| compound | case | theory | remark | result |
|---|---|---|---|---|
| the reaction Ru(EtCp)2* → Ru(cyclo[C(CHCH3)CHCHCHCH])(EtCp)* + H* on Ru(10-11) | - | rev-vdW-DF2 | this method puts whole depositions too far uphill | Δ_rE for separately adsorbed species -2.95 eV |
| clean Mo(110) surface | reaction [C4H10N]* + MoCl5 → Cl* + [C4H10N]MoCl4 at a full inhibitor layer of butylamine (bound by BuNH2 → C4H10N* + ½ H2; 5.9 per nm²), surface cell area 1.54 nm² | optB88-vdW//r2SCAN+rVV10 | not checked against measurements | ΔE_r for forming the adsorbed products from the non-interacting reactants -0.78 eV; overall reaction energy, separated reactants to separated products 0.22 eV |